formula	case	theory	remark	energy released on binding a free NH radical with the Fermi level at the top of the amorphous In$_{2}$O$_{3}$ valence band [eV]
V_O + NH complex near the a-HfO$_{2}$/a-In$_{2}$O$_{3}$ interface	0.6 Å into the a-In$_{2}$O$_{3}$ from interface 1	HISS	one site in one model; a lower state of another sort isn't counted; a lower structure may be missing; the passivant doesn't stay bonded at the defect; includes a wider rearrangement of the stack; not checked against measurements	10.29